Computed values

With r²SCAN+rVV10, we obtain for the band of the O-H stretch of hydrogen-bonded OH bonded to two Hf (one mode per cell) at the reacting site before the step O-H* + O-HfCl3* → (O)2HfCl2* + HCl (earlier: HfCl4 binds at O-H and loses Cl as HCl) on amorphous HfO2 with a surface OH density of 6.7 nm⁻² (1.2 nm² cell) (remark: one small patch, and a learned potential made the glass) a mean length of the stretching bonds of 1.028 Å, a Cartesian force constant between the bond's two atoms (along the bond) of 22.9 eV/Å² and a hydrogen-bond length from H to O of 1.45 Å.